Calculated properties

Within HISS, an arsenic vacancy with O added, close to the interface between Al2O3 and Ga-terminated GaAs(001) (depth 1.7 Å in GaAs from interface 1, upper cation-terminated GaAs(001)/Al2O3 interface) (remark: one site in one model; the defect moves or rebonds away from this site; includes a wider rearrangement of the stack; a lower state of another sort isn't counted; not checked against measurements) is found to have a binding energy Eb referenced to an isolated O atom, positive for a bound state, with the defect charge unchanged at +1 of 5.91 eV, an energy cost of removing the bound O as a free atom with the Fermi energy at the valence band edge Ev of GaAs of 5.91 eV and an O binding energy Eb (free-atom reference, positive if bound, EF at GaAs midgap) of 5.91 eV.
A F dopant on a N site neighboring a Mn dopant on a Ga site in GaN (charge -1, spin 5/2, about C1 symmetry, nucleus: Ga with 4 N at 1.92 to 1.95 Å, 3.24 Å from the atom with the most spin) was studied in DD-PBE0 on HSE06 geometries, where its ⁶⁹Ga quadrupole coupling constant equals -9.25 MHz and its net unpaired spin inside the atomic Voronoi polyhedron equals 0.009 electrons.
Within DFT (r2SCAN), Ti on Hf's site next to a vacancy of O in monoclinic HfO2 (P21/c) (on the O site with 3 Hf neighbours at a mean 2.08 Å, net spin 1 μB at charge +1 and 2 μB at charge 0) (remark: the spin is unsure; from an extrapolated curve; such barriers missed their lab check, and real ones can be far lower) is found to have a classical activation energy for electron capture at charge +1, from the CC diagram of 0.03 eV.
A C dopant on an O site neighboring an interstitial Cu atom in alpha-quartz SiO2 (total magnetic moment 1 μB for q = -2 and 0 μB for q = -3, metastable configuration at q = -2) was studied in DFT (r2SCAN) (remark: one charge is never the lowest (negative U); an unsure charge correction; such barriers missed their lab check, and real ones can be far lower), where its classical activation energy for electron capture at charge -2, from the CC diagram equals 0.05 eV and its Marcus activation energy for electron capture by the defect in charge state -2 equals 0.11 eV.
Within harmonic transition-state theory on RPBE//rev-vdW-DF2, the reaction SiCl(CH3)3* → SiCl(CH3)2* + CH3* on Cu(111) (remark: a lower path, on which other bonds change too, may exist; only an estimate, as no saddle converged) is found to have a log10(k_rev/s⁻¹) at 300 °C, per site at unit coverages of 2.8 and a common logarithm of the reaction probability per molecule striking the surface from the gas at 300 °C of -25.6.
Interstitial H (charge -1; 0.4 Å into the amorphous SiO2 from the interface; nearest its centre are H at 0.0 Å, Si at 1.4 Å and O at 2.4 Å) in a stack of HfO2 on SiO2 (both amorphous) was studied in PBEsol on HSE06 geometries (remark: atoms' shifts narrowly missed their lab check; one small model of the interface; includes a wider rearrangement of the stack), where its initial-state contribution to the defect-induced O 1s binding-energy shift ΔEB of an individual atom 2.7 Å from the defect center (algebraically higher of 2 distinct shifts at that distance) equals -0.10 eV, its O 1s ΔBE due to the defect (initial state, single atom, r = 2.8 Å from the defect centre) equals -0.14 eV, its O 1s ΔBE due to the defect (initial state, single atom, r = 2.9 Å from the defect centre) equals -0.17 eV, its Hf 4f ΔBE due to the defect (initial state, single atom, r = 3.0 Å from the defect centre) equals -0.44 eV, its O 1s ΔBE due to the defect (initial state, single atom, r = 3.1 Å from the defect centre) equals -0.09 eV and its Si 2p ΔBE due to the defect (initial state, single atom, r = 3.1 Å from the defect centre) equals -0.15 eV.
Within transition-state theory on r²SCAN+rVV10 with PBEsol's prefactor, an isolated Fe adatom at the B-type step (triangular microfacet) on Rh(111) (remark: this method missed its lab check on barriers; the slab's magnetism may be an artefact) is found to have an edge-diffusion jump rate per path along the base of the step at 25 °C of 54000 s⁻¹, an edge-diffusion jump rate per path along the base of the step at 100 °C of 1.8e+06 s⁻¹, an edge-diffusion jump rate per path along the base of the step at 250 °C of 1e+08 s⁻¹ and an edge-diffusion jump rate per path along the base of the step at 400 °C of 9.7e+08 s⁻¹.
Within DFT (r2SCAN), a Li dopant on a Zn site neighboring an interstitial Li atom in ZnO (charge 0, Cs symmetry, local vibrational mode: the highest of 8, shared by the defect's Li and Li) (remark: its lab check passed, but had no case like this; the structure may be metastable in r2SCAN) is found to have a Δω (⁷Li → ⁶Li), harmonic, at both of the defect's Li of 44.0 cm⁻¹.